Calculated properties

At the r²SCAN+SOC level, indium on the zinc site (In_Zn) (8-fold site) in Ca₄Zn₃Sn [R3̄m] (substitution level 1/12) shows a substitution energy of -0.89 eV. According to PET-MAD-S 1.6 (machine-learned potential), tin on the aluminum site (Sn_Al) (next to 2 Ni and 6 Ru) in Ru₆NiAl₇ [R3̄] (substitution level 1/14) has a substitution energy of 1.52 eV. According to PET-OMat-S (machine-learned potential), palladium on the rhodium site (Pd_Rh) (9-fold site) in YRh₄Ga₆ [P6̄m2] (substitution level 1/12) has a substitution energy of 0.09 eV. According to HSE06, silicon on the phosphorus site (Si_P) in HfP₂S₆ [Fdd2] (substitution level 1/8) (remark: doubtful: it includes the strain energy of another functional's geometry) has a substitution energy of 0.70 eV. At the optPBE-vdW level, lithium on the palladium site (Li_Pd) in Y₃PdAg₂ [P3̄m1] (substitution level 1/6) (remark: doubtful: it includes the strain energy of another functional's geometry) shows a substitution energy of 1.82 eV. According to HSE06, Li substituting for Rh in Ti2Rh [I4/mmm] (1 in 9) has a substitution energy of 2.77 eV. At the r2SCAN level, phosphorus on the selenium site (P_Se) (site 1 of 2) in Ag₂Ga₂Se₃Te [C2] (substitution level 1/12) shows a substitution energy of 1.44 eV. According to PET-OMat-S (machine-learned potential), molybdenum on the silicon site (Mo_Si) in TaSi₂ [P3₁12] (substitution level 1/18) has a substitution energy of 1.89 eV. According to PBEsol, lead on the gallium site (Pb_Ga) in β-AgGaO₂ (substitution level 1/8) has a substitution energy of 2.99 eV. At the HSE06 level, Bi substituting for Ba in Ba2LaTaO6 [R-3] (1 in 6) shows a substitution energy of 6.07 eV. According to MACE-MPA-0 (machine-learned potential), hafnium on the tantalum site (Hf_Ta) in LiTaCoGa [F4̄3m] (substitution level 1/8) has a substitution energy of -0.50 eV. At the r²SCAN+D3(BJ) level, sulfur on the arsenic site (S_As) (site 2 of 2) in In₅P₂As₃ [F222] (substitution level 1/9) (remark: doubtful: it includes the strain energy of another functional's geometry) shows a substitution energy of 0.13 eV. At the PBEsol level, germanium on the gallium site (Ge_Ga) (site 2 of 3) in Ag₃Ga₂AlSe₆ [I4̄] (substitution level 1/4) shows a substitution energy of 1.49 eV. At the optB88-vdW level, Pb substituting for Sb in Au3Sb2 [R-3m] (1 in 14) (remark: doubtful: it includes the strain energy of another functional's geometry) shows a substitution energy of -0.12 eV. At the SevenNet-0 (machine-learned potential) level, Cl substituting for O in NbO [Pm-3m] (1 in 12) shows a substitution energy of 4.12 eV. According to WC, Pt substituting for Pd in Pd3Te8 [R-3] (1 in 9) (remark: doubtful: it includes the strain energy of another functional's geometry) has a substitution energy of 0.10 eV.